DFT results

Cd₃Hg₃SeTe₅ (Cm) | PET-OMat-S (machine-learned potential) | K0 35 GPa
Pt₃Pd₂Ni₂ (R3m) | EAM (force field) | K0 211 GPa